Crystal & Symmetry & Case & Theory & Remark & Result \\
\hline
YRuO3 & Pnma & - & r2SCAN meta-GGA & - & rms displacement of Y along the a axis at 298 K 0.059 angstrom; b-axis RMS displacement of Y at 298 K 0.074 angstrom; root-mean-square displacement of yttrium along the c axis at 298 K 0.070 angstrom; rms displacement of Ru along the a axis at 298 K 0.053 angstrom; b-axis RMS displacement of Ru at 298 K 0.055 angstrom; root-mean-square displacement of ruthenium along the c axis at 298 K 0.058 angstrom \\
orthorhombic BaMn$_{2}$O$_{4}$(O$_{2}$)$_{2}$ & Fddd & - & r2SCAN meta-GGA & - & rms atomic displacement of barium per Cartesian direction at 298 K 0.114 angstrom; rms atomic displacement of manganese per Cartesian direction at 298 K 0.093 angstrom; rms atomic displacement of oxygen per Cartesian direction at 298 K 0.118 angstrom \\
BaLa2Cr2O7 & I4/mmm & - & r2SCAN+U & - & frequency of the highest phonon mode 733 cm-1; highest zone-centre LO frequency 666 cm-1; average phonon wavenumber 312 cm-1; θ$_{D}$ (from mean phonon frequency) 599 K; largest phonon band gap 0 cm-1; E$_{ZPE}$ 58.1 meV/atom \\
Ca2MgS3 & P-3m1 & at 300 K & r2SCAN meta-GGA & - & median free path ℓ of the phonons that carry heat 16 nm; median v$_{g}$ (heat carriers) 3.2 km s⁻¹; median heat-carrier lifetime 4.6 ps \\
NH4Ge3O4(BO4) & P-1 & holes & HSE06 + SOC & The holes are so heavy that they may hop rather than move in bands, which the calculation assumes & thermoelectric power (TEP) at 600 K with doping of 1e+18 per cubic centimetre 773 μV K⁻¹; thermoelectric power (TEP) at 600 K with doping of 1e+19 per cubic centimetre 575 μV K⁻¹; thermoelectric power (TEP) at 600 K with doping of 1e+20 per cubic centimetre 376 μV K⁻¹; thermoelectric power (TEP) at 600 K with doping of 1e+21 per cubic centimetre 172 μV K⁻¹ \\
tetragonal BaCa$_{3}$Se$_{4}$ & P4/mmm & - & r2SCAN+rVV10 & - & phonon free energy at 50 K 24 meV/atom; phonon free energy at 100 K 19 meV/atom; phonon free energy at 200 K -5 meV/atom; phonon free energy at 298 K -40 meV/atom; phonon free energy at 600 K -191 meV/atom; phonon free energy at 1000 K -451 meV/atom \\
orthorhombic La$_{3}$YV$_{4}$O$_{16}$ & C222 & T/K = 600 & r2SCAN meta-GGA & - & third- to second-order force ratio F$_{3}$/F$_{2}$ in percent at classical thermal displacements 19; four-phonon percentage of the total scattering rate of heat-carrying phonons 16; percentage contribution of tunneling to thermal conductivity 23 \\
Dy2Be2GeO7 & P-421m & at 600 K & r2SCAN meta-GGA & - & upper cut-off frequency enclosing 50% of the integrated spectral thermal conductivity κ(ω) 51 cm-1; upper cut-off frequency enclosing 90% of the integrated spectral thermal conductivity κ(ω) 259 cm-1 \\